We ran PBE0-D3(BJ)/SMD//B3LYP-D4 on the aqueous reaction Si(NH2)2(OH)-NHSiH3 + HF2⁻ (Si–N scission, SiN_x cluster model) (A-type (associative) path, +1 explicit H2O, 1 M etchant) (remark: this method missed its lab check; probably overstates the barrier, as another protonated group would leave first; with so few waters the barrier may be far off; ωB97M-V's Si-N barriers are far below those from measured etch rates) and found that its effective activation Gibbs energy at 25 °C (maximum rise above the lowest preceding minimum, reactants included) is 64.3 kJ/mol and its log10 of the per-bond transition state theory rate in s⁻¹ at 25 °C in 1 M etchant is 1.5. We ran HSE06 on the Mn interstitial in Zn4SeS3 (P-43m) (alloy with an ordered atomic arrangement) (remark: this charge state isn't settled) and found that its nearest-neighbor Mn-S distance (charge state +2) is 2.36 Å, its nearest-neighbor Mn-S distance (charge state +1) is 2.30 Å and its nearest-neighbor Mn-S distance (charge state -1) is 2.38 Å. We ran RPBE//rev-vdW-DF2 on CH3CHCH3* → CH3CHCH2* + H* on N/Ti-terminated TiN(100) and found that its activation barrier relative to the adsorbed reactant is 1.29 eV. We ran rev-vdW-DF2//r²SCAN+rVV10 on the etch reaction Fe(s) + CH3COOH(g) → Fe(CH3COO)(g) + 0.5 H2(g) of Fe(s) (Im-3m) (remark: only r2SCAN+rVV10 has a lab check's verdict) and found that its overall reaction energy per atom removed is 3.82 eV. When the band of the skeletal bend at N bonded to two C and two Ru (mixed with the rock of CH3 bonded to N; symmetric Ru-N stretch of N bonded to two C and two Ru; the highest in wavenumber of 3 such; one mode per cell) at the reacting site after the step Ti(NMe2)4 → Ti(NMe2)3* + NMe2* on Ru(0001), with a quarter layer of O in hcp hollows (2×2) (1.0 nm² cell) is calculated with r²SCAN+rVV10 (remark: the product may have lower forms), the weight of the assigned motion in the band is 49 %. We ran DD-PBE0 on HSE06 geometries on Hf-site W adjacent to Hf-site Sr in hafnium zirconate (Pc) (polar orthorhombic phase, Hf and Zr in alternate (001) planes, charge +1, spin 1/2, about C1 symmetry, nucleus: Zr with 7 O at 2.02 to 2.33 Å, 2.1 Å from the atom with the most spin) (remark: this charge is never the stable one) and found that its ⁹¹Zr quadrupole coupling constant CQ is -18.5 MHz and its N↑ − N↓ in the atom's Voronoi cell is -0.012 electrons. We ran r2SCAN on an O atom (bonded to 2 In and 2 Zn; 3.98 Å from the defect) at interstitial H (charge -1; as H on metal; nearest metals In at 1.9 Å, In at 2.0 Å, In at 2.6 Å, In at 3.2 Å and In at 3.5 Å) in a-In-Zn-O (cation ratio In:Zn = 1:1) (remark: such values missed their lab check; a learned potential made the glass; usually not the lowest form at this charge) and found that its ¹⁷O QCC (C_Q) is 1.35 MHz and its ηQ is 0.42. We ran r2SCAN on a native O interstitial adjacent to Ga-site Hf in beta-gallium sesquioxide (C2/m) (most favourable atomic arrangement for each defect charge) (remark: the pair may not be bound; the supercell may bias an open shell's anisotropy; not checked against measurements) and found that its lowest principal value of the force dipole tensor at defect charge q = +2, Fermi level at the top of the valence band (positive when it dilates the crystal) is 12.9 eV, its intermediate principal value of the elastic dipole tensor (positive = expansive) for charge state +2, Fermi level at the VBM is 17.8 eV and its largest principal value of the elastic dipole tensor in charge state +2 with the Fermi level at the VBM (positive for lattice expansion) is 21.3 eV. We ran HSE06 on interstitial hydrogen near the Si2N2O/Si(001) heterointerface (2.7 Å from interface 1 into the Si, q = +1: bonded to 1 N, q = -1: bonded to 1 Si) (remark: one site in one model; shallow levels aren't counted; its depth differs with its charge) and found that its equilibrium charge state at EF = E_VBM of Si is 1 e and its charge state of lowest formation energy at the Si conduction band minimum is -1 e. When Al on Si's site next to Zr on Si's site in alpha-quartz SiO2 (P3221) (net spin 1 μB at charge 0 and 0 μB at charge -1) is calculated with HSE06 (remark: the pair isn't bound at some charges; such barriers missed their lab check, and real ones can be far lower), the activation barrier for capture of a hole at charge -1, Marcus model is 0.02 eV. We ran HSE06 on a vacant O site with 2 additional H near the a-SiO2/a-InGaZnO4 interface (model #2) (at a depth of 1.2 Å in amorphous InGaZnO4 from interface 1) (remark: one site in one model; the defect moves or rebonds away from this site; an unsure charge correction; a lower structure may be missing; the passivant doesn't stay bonded at the defect; not checked against measurements) and found that its Eb relative to 2 free H atoms (positive if bound), EF at the CBM of a-InGaZnO4 is 4.86 eV. When the transition state for diffusion of H into the ferromagnetic Ni(111) surface (the most weakly bound atom of an adsorbed layer of 14.7 H atoms/nm² (7 per cell), with the others left on the surface, between its most stable site on the surface and that up to 2.15 Å deep) is calculated with rev-vdW-DF2 (remark: the saddle leads to a state with another adatom moved), the largest shift in a host atom's position caused by all hydrogen atoms in the cell is 0.13 Å and the host-lattice strain energy per cell due to all H atoms is 0.25 eV.